compound, space group, system, theory, remark, result
NiH, Fm-3m, "neutral H vacancy, 32-atom cell", RPBE, -, density of states within about 0.4 eV of the Fermi level 0.614 states/eV per atom
MoNiP, P-62m, "neutral vacant molybdenum site, 27-atom cell", r2SCAN+SOC, -, density of states within about 0.4 eV of the Fermi level 0.555 states/eV per atom
TaNbSi2C4, P3m1, "boron on the silicon site (site 1 of 2), 1 in 8", PBEsol, -, density of states within about 0.4 eV of the Fermi level 0.344 states/eV per atom
InGaCuO4, R3m, "neutral vacant gallium site, 28-atom cell", r2SCAN, -, density of states within about 0.4 eV of the Fermi level 0.211 states/eV per atom; spin polarisation near the Fermi level 33.13 %; net spin moment of the cell 2.464 μB; largest spin moment on one atom 0.792 μB
alpha-NiS, -, "copper on the nickel site, 8.33% Cu", PBEsol, -, density of states within about 0.4 eV of the Fermi level 0.688 states/eV per atom
In2GaAs2Sb, P3m1, -, LAK, -, density of states within about 0.4 eV of the Fermi level 0.042 states/eV per atom
Fe2Ni, I4/mmm, "neutral vacant nickel site, under -0.5% of biaxial strain in the (001) plane, 27-atom cell", LDA, -, density of states within about 0.4 eV of the Fermi level 1.263 states/eV per atom; spin polarisation near the Fermi level 8.04 %; net spin moment of the cell 42.48 μB; largest spin moment on one atom 2.127 μB
Ta3Ga, Pm-3n, -, PBEsol+SOC, -, density of states within about 0.4 eV of the Fermi level 1.205 states/eV per atom
Si7C, P-43m, "F substituting for C, 1 in 4", PBE, -, density of states within about 0.4 eV of the Fermi level 0.180 states/eV per atom
pyrite-type PtSb2, Pa-3, -, rev-vdW-DF2, -, density of states within about 0.4 eV of the Fermi level 0.208 states/eV per atom
K2WBr2Cl4, I4/mmm, -, PBEsol, doubtful, density of states within about 0.4 eV of the Fermi level 0.767 states/eV per atom
CaAl2CGe, P3m1, -, PBE, -, density of states within about 0.4 eV of the Fermi level 0.187 states/eV per atom
fluorite-type CoSi2, -, -, r2SCAN+rVV10+SOC, -, density of states within about 0.4 eV of the Fermi level 0.331 states/eV per atom
IrPt2Ni5Si8, Pm, "neutral platinum antisite on the nickel site (site 4 of 5), 32-atom cell", PBEsol, -, density of states within about 0.4 eV of the Fermi level 0.251 states/eV per atom
TiCo, Pm-3m, -, r2SCAN, not the ground state, density of states within about 0.4 eV of the Fermi level 0.628 states/eV per atom; spin polarisation near the Fermi level 64.55 %; largest spin moment on one atom 1.275 μB
Ga3AsSb2, P3m1, -, PW91, -, density of states within about 0.4 eV of the Fermi level 0.056 states/eV per atom